First-principles data

crystal  symmetry  functional  result
orthorhombic SrIrIn₃Ga  Pmma  DFT (r2SCAN)  ρλ along the worst axis 75.4 ×10⁻¹⁶ Ω m²
monoclinic Fe₂Rh₄Ir₃  C2/m  DFT (r2SCAN)  volume per atom 14 Å³ per atom
CaBe2Ge2-type YIr₂Si₂  -  DFT (r2SCAN)  electric field gradient (EFG) Vzz at yttrium nuclei 3.71 ×10²¹ V/m²; Y quadrupolar asymmetry parameter ηQ 0.00
rhombohedral BiScS₂  R-3m  DFT (r2SCAN)  plasma frequency ωp 4.40 eV; rms Fermi velocity ⟨v_F²⟩^(1/2) 11.4 ×10⁵ m/s; ρ0λ product 29.1 ×10⁻¹⁶ Ω m²; plasma frequency along the direction where it is lowest 0.63 eV; largest principal value of ωp 5.37 eV; best-axis ρλ 19.5 ×10⁻¹⁶ Ω m²
monoclinic Ca₂YIrO₆  P2₁/c  DFT (r2SCAN)  spontaneous magnetization 0.18 T; electron spin polarisation at εF -100 %
monoclinic AgCuF₅  C2/m  r²SCAN+U+rVV10  mean net atomic charge of Ag from Bader analysis 1.34 e; mean net atomic charge of Cu from Bader analysis 1.75 e; mean net atomic charge of F from Bader analysis -0.62 e
monoclinic V₂Mo₅  C2/m  DFT (r2SCAN)  DOS(EF) 0.52 per eV per atom
rhombohedral NiPd₂Au  R-3m  DFT (r2SCAN)  reflectivity at 450 nm 63 %; reflectivity at 550 nm 64 %; reflectivity at 633 nm 66 %; reflectivity at 650 nm 66 %
rhombohedral Ba₅La₃Te₈  R-3m  r²SCAN+rVV10  elastic constant C11 70.3 GPa; elastic constant C12 21.0 GPa; elastic constant C13 33.3 GPa; elastic constant C33 59.9 GPa; elastic constant C44 36.4 GPa; elastic constant C14 -16.8 GPa
rhombohedral Sr₄AgF₁₀  R-3m  DFT (r2SCAN)  spin splitting between the valence band edges 0.38 eV; onset of opposite-spin states above the bottom of the conduction band 4.55 eV
rhombohedral Mg₃IrZn₈  R3m  DFT (r2SCAN)  real part of the dielectric function at 633 nm -2.2; Im(ε) at 633 nm 41
tetragonal Pd₃Hg  I4/mmm  DFT (r2SCAN)  volume per atom 16 Å³ per atom
hexagonal Y₅Te₃  P6₃/mcm  r²SCAN+rVV10  reflectivity at 450 nm 41 %; reflectivity at 550 nm 47 %; reflectivity at 633 nm 53 %; reflectivity at 650 nm 55 %
Ni2Pt2GeSi  P4mm  DFT (r2SCAN)  distance between the nearest nickel and silicon atoms 2.30 Å; distance between the nearest platinum and silicon atoms 2.35 Å; distance between the nearest nickel and germanium atoms 2.37 Å; distance between the nearest platinum and germanium atoms 2.45 Å
trigonal TiMoP₂  P-3m1  DFT (r2SCAN)  lightness (L*) 78; CIELAB a* (+ red, − green) 0.00; CIE b* 5; C* 5
orthorhombic NaEuTi₂O₆  Pmn2₁  DFT (r2SCAN)  spin splitting between the valence band edges 0.22 eV; onset of opposite-spin states above the bottom of the conduction band 2.11 eV
orthorhombic HfCuB  Cmcm  DFT (r2SCAN)  unscreened Drude plasma energy 4.03 eV; minimum unscreened ħω_p over polarizations 1.99 eV; energy of the lowest plasmon mode 19.18 eV; solar-weighted absorptance of an optically thick sample 50 %; T_lum (film thickness 10 nm) 26 %; hyperbolic bandwidth 0.33 eV
β′-AuZn  -  DFT (r2SCAN)  reflectivity at 450 nm 66 %; reflectivity at 550 nm 65 %; reflectivity at 633 nm 68 %; reflectivity at 650 nm 73 %
monoclinic LaY₄As₅  C2/m  r²SCAN+rVV10  imaginary part of the interband dielectric function at 0.5 eV 0.44; imaginary part of the interband dielectric function at 0.75 eV 2.7; imaginary part of the interband dielectric function at 1 eV 9.3; imaginary part of the interband dielectric function at 1.25 eV 10; imaginary part of the interband dielectric function at 1.5 eV 11; imaginary part of the interband dielectric function at 2 eV 9.8
monoclinic C₁₅H₁₇NO₅S₂  P2₁  r²SCAN+rVV10  electron effective mass 12.00 m_e
orthorhombic BaZn₂F₇  Cmmm  DFT (r2SCAN)  DOS(EF) 0.38 per eV per atom
hexagonal Sc₃RhPd₂Ga₃  P-62m  DFT (r2SCAN)  real part of the dielectric function at 633 nm 3.9; Im(ε) at 633 nm 20
BaSr4Co2N4  P4/ncc  DFT (r2SCAN)  magnetic moment 0.0 μ_B/atom
monoclinic InSnF₇  P2₁/c  DFT (r2SCAN)  shear modulus G 37.9 GPa; Young modulus 93.7 GPa; Poisson's coefficient ν 0.24; mass density 5.07 g/cc; bulk modulus of elasticity 55.1 GPa; universal elastic anisotropy (AU) 1.4